{"compound": "Al2 Cu2 Pt1", "system": "slab cut parallel to the (001) plane, approximately 13 Å in thickness, {110}-oriented in the parent tetragonal frame, cobalt in place of the outermost copper", "method": "r²SCAN", "density of electronic states g(E) within roughly 0.2 eV on either side of the Fermi level [states/eV per atom]": 0.339, "spin polarization near EF [%]": -21.11, "largest local magnetic moment (spin contribution) [Bohr magnetons]": 1.629}
{"compound": "Ge1 Si1 Ti1", "space_group": "F222", "method": "LDA", "density of electronic states g(E) within roughly 0.2 eV on either side of the Fermi level [states/eV per atom]": 0.368}
{"compound": "MgFeB4", "space_group": "P6/mmm", "method": "PBE", "density of electronic states g(E) within roughly 0.2 eV on either side of the Fermi level [states/eV per atom]": 0.428, "spin polarization near EF [%]": -0.87, "largest local magnetic moment (spin contribution) [Bohr magnetons]": 2.083}
{"compound": "LaNiSi2", "space_group": "Cmcm", "system": "(001) surface, 6.2 Å film", "method": "PBE", "density of electronic states g(E) within roughly 0.2 eV on either side of the Fermi level [states/eV per atom]": 0.757}